tetragonal InBAl<sub>2</sub>Sb<sub>4</sub> (I-4, tetragonal)
functional: HSE06 hybrid DFT
ΔE<sub>f</sub>: -0.02 eV per atom